First-principles data

formula; space group; system; functional; remark; computed smallest direct gap [eV]
tetragonal Sc2In3Al2N7; I4mm; -; r2SCAN-L; -; 0.750
trigonal Ti2SnSSe5; P3m1; fixed Hf2SnSSe5 cell; rev-vdW-DF2; doubtful: the gap is so narrow that the bands may be crossed or inverted; 0.110